Computed values

- tetragonal Al2 Ge1 S1 in I-42d, neutral missing S atom, S-rich: r²SCAN+rVV10 formation energy 4.30 eV
- ScNiSi in Pnma: r²SCAN+rVV10 magnetic moment 0.00 μB per atom